Computed values

Crystal & Symmetry & Case & expt. & Functional & Remark & Result \\
\hline
LaZnGe$_{2}$Si & I4mm, no. 107 & - & - & MACE-MPA-0 (machine-learned potential) & - & lowest zone-center optical phonon frequency (negative if imaginary) 49.12 cm^-1 \\
Gd$_{3}$Sc$_{3}$TeO$_{12}$ & R3, no. 146 & - & - & PBEsol & - & volume 12.6 Å³/atom \\
anatase hafnium(IV) oxide & - & uniaxially strained by +2% along [001] & - & BEEF-vdW & - & strain energy per atom 2.259 meV atom⁻¹; uniaxial stress (+ tensile, − compressive) 2.678 GPa \\
Ga4SiO8 & C2/m & - & - & r²SCAN & without LO-TO splitting & highest Γ-point phonon frequency 870 cm^-1 \\
CdHg$_{2}$ZnTe$_{4}$ (cadmium mercury zinc telluride) & Amm2, no. 38 & - & - & MACE-MPA-0 (machine-learned potential) & - & bulk elastic modulus 36 GPa \\
SrRu2O6 & P-31m & -4.5% biaxial strain in the (0001) plane, other dimensions held & - & r²SCAN & - & lowest zone-center optical phonon frequency (negative if imaginary) 38.98 cm^-1 \\
TiPt2S2Se4 & P3m1 & -1% biaxial strain in the (0001) plane & - & r²SCAN+D3(BJ) & - & lattice parameter a 3.583 Å; c lattice constant 16.69 Å; crystal density 7.320 g/cm3; avg. NN distance r$_{NN}$ 2.465 Å; minimum distance from Ti to its nearest neighbors 2.437 Å; longest Ti–X distance (X = first-shell neighbor) 2.582 Å \\
Ca$_{2}$RhPt$_{3}$ intermetallic & R$\bar{3}$m, no. 166 & - & - & MS-B86bl & - & E$_{form}$ -0.80 eV per atom \\
SrCaIn2Sn8 & C2/m & - & - & HISS & - & average DOS within approximately ±0.4 eV of the Fermi level 0.339 states/eV per atom; mixing enthalpy with respect to Immm SrInSn$_{4}$ and Immm CaInSn$_{4}$ 2.280 meV atom⁻¹ \\
Ce$_{2}$N$_{2}$Se & P$\bar{3}$m1, no. 164 & biaxially strained by -1% in the (0001) plane & - & HSE06 & - & lattice strain Δd/d$_{0}$ of the (0001) planes 0.778 % \\
CaMgZnAl intermetallic & F$\bar{4}$3m, no. 216 & under 6 GPa pressure & - & PET-MAD-S 1.6 (machine-learned potential) & without LO-TO splitting & highest Γ-point phonon frequency 293 cm^-1 \\
ceria (ceric oxide) & - & biaxially strained by +1% in the (001) plane & unstrained CeO2 (Fm-3m): band gap 3.15 eV & HSE06 & - & calculated E$_{gap}$ 3.41 eV \\
BSeCl & Amm2, no. 38 & uniaxially strained by +2% along [010] & - & r²SCAN+D3(BJ) & - & lowest zone-center optical phonon frequency (negative if imaginary) 59.60 cm^-1 \\
tungstia & Pbcn, no. 60 & uniaxially strained by -0.5% along [100] & - & r²SCAN & - & lowest zone-center optical phonon frequency (negative if imaginary) -30.39 cm^-1 \\
V$_{6}$C$_{3}$N & R3, no. 146 & - & - & r²SCAN & - & volume 10.1 Å³/atom \\
MgPt$_{2}$Ni intermetallic & Cmmm, no. 65 & [010]–[100] shear strain: +6.75% & - & r²SCAN+rVV10 & - & average DOS within approximately ±0.2 eV of the Fermi level 0.626 states/eV per atom; mean magnitude of the group velocity on the Fermi surface 4.554 10⁵ m/s; DOS spin polarization near E$_{F}$ -44.84 %; maximum spin magnetic moment on a single atom 0.842 μB; strain energy per atom 22.72 meV atom⁻¹; stress in shear 7.635 GPa \\